Simulation summary

Zn_{Cu} in half-Heusler MgCuSb (1/8 substitution) was studied in DFT (PBEsol), where its density of states within about 0.4 eV of the Fermi level equals 0.167 states/eV per atom.

Within DFT (PBEsol), Ba substituting for Eu in EuCd2As2 (P-3m1) (1 in 6) is found to have a density of states within about 0.4 eV of the Fermi level of 0.504 states/eV per atom, a spin polarisation near the Fermi level of 73.54 %, a net spin moment of the cell of 34.83 μB and a largest spin moment on one atom of 6.789 μB.

the Sn-Au-Ag-In compound Sn2AuAg4In5 (#8) was studied in DFT (PBEsol), where its density of states within about 0.4 eV of the Fermi level equals 0.390 states/eV per atom.

Zr_{Ti} in cubic Laves phase TiCo2 (dopant: Zr, 25%) was studied in DFT (r2SCAN), where its density of states within about 0.4 eV of the Fermi level equals 1.295 states/eV per atom.

Neutral v_{C} in alpha-Ti3C2Si (periodic cell with 48 atoms) was studied in DFT (r2SCAN), where its density of states within about 0.4 eV of the Fermi level equals 0.330 states/eV per atom.

Neutral v_{Pt} in MnP-type PtSi (periodic cell with 32 atoms) was studied in DFT (PBEsol), where its density of states within about 0.4 eV of the Fermi level equals 0.246 states/eV per atom.

WTiS2Te2 (P-6m2) was studied in DFT (PBE), where its density of states within about 0.4 eV of the Fermi level equals 0.638 states/eV per atom and its largest spin moment on one atom equals 0.000 μB.

pentlandite FeCo8S8 was studied in DFT (PBE), where its density of states within about 0.4 eV of the Fermi level equals 0.437 states/eV per atom.

Within DFT (PBE), WMoSi4 (Cmme) is found to have a density of states within about 0.4 eV of the Fermi level of 0.128 states/eV per atom.

Within DFT (PBE), PtNi3Ge2Si2 (#38) is found to have a density of states within about 0.4 eV of the Fermi level of 0.296 states/eV per atom.

Bi_{Ge} (next to 3 C and 1 Si) in Ge2Si9C (#156) (1/6 substitution) was studied in GFN1-xTB (tight binding) (remark: doubtful: the average over energy may be far from the value at the Fermi level itself, and can even change the other way), where its density of states within about 0.4 eV of the Fermi level equals 0.128 states/eV per atom.

Al substituting for Si (site 6 of 6) in Si6CGe5 (P3m1) (1 in 18) was studied in GFN1-xTB (tight binding), where its density of states within about 0.4 eV of the Fermi level equals 0.158 states/eV per atom.

Cl_{S} (4-fold site) in In2V2O3S3 (#5) (dopant: Cl, 16.7%) was studied in DFT (r2SCAN), where its density of states within about 0.4 eV of the Fermi level equals 0.237 states/eV per atom, its spin polarisation near the Fermi level equals 78.64 %, its net spin moment of the cell equals 8.904 μB and its largest spin moment on one atom equals 1.589 μB.

Cr substituting for V in WVS3Se (P3m1) (1 in 4) was studied in PBE+D3(BJ), where its density of states within about 0.4 eV of the Fermi level equals 0.299 states/eV per atom, its spin polarisation near the Fermi level equals -30.04 %, its net spin moment of the cell equals 2.154 μB and its largest spin moment on one atom equals 0.957 μB.

the barium strontium ruthenium oxide BaSrRu2O6 (#44) was studied in revPBE, where its density of states within about 0.4 eV of the Fermi level equals 0.483 states/eV per atom, its spin polarisation near the Fermi level equals -25.33 % and its largest spin moment on one atom equals 1.300 μB.

Within DFT (PBE), the cobalt nickel silicide Co3NiSi4 (#146) is found to have a density of states within about 0.4 eV of the Fermi level of 0.345 states/eV per atom.